First-principles data

rhombohedral Sc₂Te₃ [R3̄c] | DFT (PBEsol) (remark: without LO-TO splitting) | top zone-centre optical mode 267 cm^-1
monoclinic Ca₂MgTeS₂ [C2/c] | EV93 | mh* (harmonic average over directions) 0.556 mₑ